compound	space group	functional	calculated smallest direct gap [eV]
MgBaS2	Pnma, no. 62	PBEsol	2.191
Bi2ZnF12	P-1, no. 2	BEEF-vdW	2.419